Computed values

- BiRb2H (Pnma): r2SCAN calculated Kane parameter Ep for the transition across the lowest direct bandgap 1.81 eV, calculated absorption onset relative to the band gap 0.16 eV
- NaAsTe2 (Cc): r2SCAN+rVV10 calculated Kane parameter Ep for the transition across the lowest direct bandgap 0.46 eV, calculated absorption onset relative to the band gap 0.41 eV
- MoNbAgO6 (P21): r2SCAN calculated Kane parameter Ep for the transition across the lowest direct bandgap 0.11 eV
- HfNa5As3 (P21/c): r2SCAN calculated Kane parameter Ep for the transition across the lowest direct bandgap 0.02 eV
- Hg4Sb4O5Br6 (P21/c): r2SCAN calculated Kane parameter Ep for the transition across the lowest direct bandgap 1.15 eV
- MgTi2O10As2 (P21/c): r2SCAN calculated Kane parameter Ep for the transition across the lowest direct bandgap 0.03 eV
- cubic CsSnCl3 (Pm-3m): r2SCAN+rVV10 calculated Kane parameter Ep for the transition across the lowest direct bandgap 9.54 eV
- Bi2SnFr2 (Ibam): r2SCAN+rVV10 calculated Kane parameter Ep for the transition across the lowest direct bandgap 1.92 eV, calculated absorption onset relative to the band gap 0.40 eV
- AsPSe3 (P3), gap: HSE06, wavelength: 589, thickness: 50: r2SCAN calculated Kane parameter Ep for the transition across the lowest direct bandgap 0.13 eV
- Sr2AsCl (I41/amd): r2SCAN calculated Kane parameter Ep for the transition across the lowest direct bandgap 1.05 eV, calculated absorption onset relative to the band gap 0.09 eV
- ZrRb2S3 (Cmcm), gap: HSE06, wavelength: 589, thickness: 500: r2SCAN+rVV10 calculated Kane parameter Ep for the transition across the lowest direct bandgap 0.77 eV
- TiCaN2 (Pmmn): r2SCAN+rVV10 calculated Kane parameter Ep for the transition across the lowest direct bandgap 0.81 eV
- CaMg2Sb2 (P-3m1): r2SCAN calculated Kane parameter Ep for the transition across the lowest direct bandgap 0.00 eV
- niobium oxide dibromide (C2): r2SCAN+D4 calculated Kane parameter Ep for the transition across the lowest direct bandgap 0.00 eV
- LaAgCdP2 (P3m1), gap: HSE06, wavelength: 589, thickness: 500: r2SCAN+rVV10 calculated Kane parameter Ep for the transition across the lowest direct bandgap 1.80 eV
- SnAlBaH (P3m1): r2SCAN calculated Kane parameter Ep for the transition across the lowest direct bandgap 0.93 eV